DFT results

DFT-r2SCAN run on Ge3Si5 (space group Cmm2), +0.8% uniaxial strain along [010] finished: length of lattice vector a = 7.799 angstrom, unit cell dimension b = 7.870 angstrom, cell parameter along the c axis = 5.502 angstrom, ρ_calc = 3.524 g cm⁻³, average nearest-neighbor distance = 2.379 angstrom, shortest Si–neighbor distance in the first coordination shell = 2.365 angstrom
PET-OMat-S (machine-learned potential) run on Co7NiSi8 (space group #146), biaxially strained by +1.5% in the (0001) plane finished: strain energy = 5.842 meV atom⁻¹, avg. in-plane stress (+ = tension) = 5.699 GPa
DFT-PBE run on Zr2PtNiSi4 (space group #6), biaxially strained by -2% in the (001) plane finished: average volume per atom = 15.0 A^3/atom
r2SCAN+rVV10 run on KLaZr2O6 (space group #121), biaxially strained by -2.4% in the (001) plane finished: calculated smallest valence-to-conduction band gap at the same k-point = 4.428 eV
DFT-r2SCAN run on PbCaZr2O6 (space group #123) finished: enthalpy of formation = -3.03 eV per atom
DFT-PBE run on GeInGaSe4 (space group #119) finished: enthalpy of formation = -0.27 eV per atom
SevenNet-l3i5 (machine-learned potential) run on CdIn2GeO6 (space group #187) finished: lowest ω_opt(Γ) (< 0 if imaginary) = -145.0 cm-1
DFT-PBE run on PdNiSn2 (space group #26), uniaxial strain ∥ [010]: -1.5% finished: electronic density of states near the Fermi level (within about 0.2 eV) = 0.278 states/eV per atom
CHGNet 0.3.0 (machine-learned potential) run on Cr2Te3 (space group #163), ε_biax = +3% in the (0001) plane, all other strains zero finished: strain energy = 7.589 meV atom⁻¹, avg. in-plane stress (+ = tension) = 1.374 GPa
HSE06@PBE run on Cs3TaO8 (space group #121), ε_biax = +3% in the (110) plane, all other strains zero finished: calculated energy gap = 5.26 eV
DFT (LDA) run on GeBiSbSe4 (space group #160), biaxially strained by +1.5% in the (0001) plane finished: average volume per atom = 23.8 A^3/atom
DFT (LDA) run on TiSi (space group #65), uniaxial strain ∥ [001]: +1.6% finished: lowest ω_opt(Γ) (< 0 if imaginary) = 125.9 cm-1
r2SCAN+rVV10 run on PbTiO3 (space group Amm2), on the lattice of PbZrO3 finished: calculated energy gap = 2.78 eV
DFT-PBEsol run on Sr2ZrTiO6 (space group #87), uniaxial strain ∥ [001]: +1% (remark: without LO-TO splitting) finished: highest phonon wavenumber at q = 0 (without LO–TO splitting) = 799 cm-1
rSCAN run on InS (space group #12) finished: harmonic mean of the directional hole effective masses = 0.325 mₑ
SevenNet-l3i5 (machine-learned potential) run on Cd5ZnSSe5 (space group #6) finished: enthalpy of formation = -0.63 eV per atom